DFT results

Task: estimate the HSE06 result for BeMg3Se4 (beryllium magnesium selenide) in R3m, rhombohedral.
Answer: density ρ 3.445 g/cm3, avg. NN distance rNN 2.440 angstrom, unit-cell parameter a 4.055 angstrom, c 40.40 angstrom and average nearest-neighbor distance at the 4-coordinate Mg site 2.542 angstrom